LDA gives a neutral Cd vacancy (V_{Cd}) in CdIn2GeN4 in No. 121 (32-atom supercell) a M_tot per cell of 2 μ_B and a maximum spin magnetic moment on a single atom of 0.438 μ_B.
HSE06 gives the (010) face of Ir2S3 in No. 60 (film thickness 9.0 Å) a calculated direct band gap of 0.839 eV.
LDA gives the (001) surface of Ti4Mo3 in C2/m (10.4 Å film) a workfunction of 4.1 eV.
PBEsol gives a neutral O vacancy (V_{O}) (3-fold site) in MnWO4 in No. 63 (relative to the pure elements, supercell of 36 atoms) (remark: not the ground state) a formation enthalpy of 5.4 eV.
HSE06 gives the (110) face of In8Se in No. 139 (film thickness 16.0 Å) (remark: doubtful: it includes the strain energy of another functional's geometry) a specific surface energy of 0.3 J/m^2.
PBEsol predicts that the (001) face of InGaTe3 in No. 14 (film thickness 16.6 Å) has an electron affinity (EA) of 4.4 eV.
r²SCAN gives a Cr substitutional on Mn (Cr_{Mn}) in HfMnPd6 in No. 194 (x_Cr = 16.7%) a D(E) averaged from about 0.4 eV below to about 0.4 eV above E_F of 0.665 states/eV per atom, a spin polarization near the Fermi level of 5.71 %, a M_tot per cell of 23.05 μ_B and a maximum spin magnetic moment on a single atom of 4.111 μ_B.
EAM (force field) predicts that Fe7Co in No. 187 (remark: without LO-TO splitting) has a highest optical phonon frequency at Γ of 272 1/cm.
HSE06 predicts that the (101) face of InGaTe2 in No. 140 (film thickness 7.8 Å) (remark: doubtful: it includes the strain energy of another functional's geometry) has a specific surface energy of 0.3 J/m^2.
PBEsol gives the (010) face of K2BeO2 in No. 14 (film thickness 11.5 Å) an ionization potential (IP) of 3.3 eV.
r2SCAN+D3(BJ)-ATM gives neutral interstitial S (S_{i}) in CdZn2S3 in No. 160 (24-atom supercell) a calculated largest eigenvalue gap in the neighborhood of the Fermi level of 1.692 eV and a calculated ε(lowest unoccupied) − ε(highest occupied) of 1.692 eV.
HSE06 gives a Sb substitutional on Si (Sb_{Si}) in Mn5Si3-type Y5Si3 (sublattice concentration 1/12) an energy of substitution of -0.8 eV.
HSE06 gives a P substitutional on C (P_{C}) in Sc3InC in No. 166 (sublattice concentration 1/7) an energy of substitution of -0.3 eV.
HISS gives the (11-20) face of Au2CuSn3 in No. 182 (film thickness 11.1 Å) (remark: doubtful: it includes the strain energy of another functional's geometry) a specific surface energy of 0.7 J/m^2.
PBEsol gives neutral antisite Al on the Zn sublattice (Al_{Zn}) (next to 3 Al and 6 Mg) in MgZnAl in No. 157 (27-atom supercell) a D(E) averaged from about 0.4 eV below to about 0.4 eV above E_F of 0.329 states/eV per atom.
SCAN+rVV10 predicts that the (11-20) face of Y2LuScO6 in No. 187 (film thickness 7.2 Å) has an ionization potential (IP) of 4.9 eV.
PBEsol gives the (010) face of Na2PtS2 in No. 71 (film thickness 9.9 Å) a specific surface energy of 0.5 J/m^2.
LDA gives Cu4Mg2SiGeSe4S4 in No. 38 a calculated band-gap energy of 0.8 eV.
PET-OMat-S (machine-learned potential) gives CdHg2SSeTe in No. 44 an atomic volume of 31 Å³/atom.
PBEsol gives HfAuAl in No. 194 a bulk modulus B_0 of 143 GPa.
HSEsol gives the (11-20) surface of KLi2LuSb2 in P-3m1 (4.6 Å film) an ionization potential (IP) of 4.0 eV.
rev-vdW-DF2 gives a neutral C vacancy (Vac_{C}) (site 6 of 6) in Ta3NbV2C6 in No. 156 (48-atom supercell) a D(E) averaged from about 0.4 eV below to about 0.4 eV above E_F of 0.398 states/eV per atom.
optB86b-vdW predicts that the (11-20) surface of Hf2AlN MAX phase in P63/mmc (7.9 Å film) has a D(E) averaged from about 0.2 eV below to about 0.2 eV above E_F of 0.610 states/eV per atom.
PET-OMat-S (machine-learned potential) predicts that In2AlGa5Sb2As6 in No. 42 has a ΔH_f of -0.2 eV per atom.